{"compound": "anatase titanium(IV) oxide", "system": "Ni replacing Ti, charge -1, spin 1/2, about D2d symmetry, nucleus: Ti with 6 O at 1.85 to 1.99 Å, 3.75 Å from the atom with the most spin, mean of 4 alike", "method": "PBEsol on HSE06 geometries", "remark": "hardly checked against measurements for such a metal", "isotropic part of the ⁴⁷Ti hyperfine tensor [MHz]": -0.82, "⁴⁷Ti anisotropic hyperfine coupling b (A∥ = a + 2b) [MHz]": -0.51}